Cd3STe3Zn [R3m], (11-20) biaxial strain, ε = -1.5%
functional: Stillinger-Weber (force field)
strain energy: 3.821 meV/atom
average in-plane stress (tensile positive): -1.385 GPa

wurtzite zinc telluride, (10-10) biaxial strain, ε = +1.2%
functional: r2SCAN
strain energy: 2.429 meV/atom
average in-plane stress (tensile positive): 1.121 GPa